formula; system; method; remark; Fermi-referenced Ru 3d5/2 XPS binding energy calibrated to a single measured peak [eV]; ΔBE(Ru 3d5/2) vs. the substrate peak [eV]
Ru(0001) (clean surface); "surface Ru atom (bonded to H and 9 Ru; level with the adsorbate-free surface's top heavy atom; one of 2 alike) beside the adsorbed product of the step NH3 → NH2* + H* (NH3 dissociates at a bond to H), adsorbate coverage of 0.99 per nm²"; RPBE ΔSCF on r2SCAN+rVV10 geometries; the product may have lower forms; 279.66; -0.33